low-density a-InGaZnO4 (ρ = 4.75 g/cm³), Zn atom (bonded to 4 O; 3.88 Å from the defect) at interstitial H (charge +1; as a hydroxyl; nearest metals Ga at 2.2 Å, Zn at 2.3 Å, Zn at 2.4 Å, In at 3.1 Å and Ga at 3.1 Å) / r2SCAN (remark: such values missed their lab check; a learned potential made the glass; includes a lasting rearrangement of the glass) / ⁶⁷Zn quadrupolar coupling constant C_Q 27.7 MHz / EFG tensor asymmetry 0.51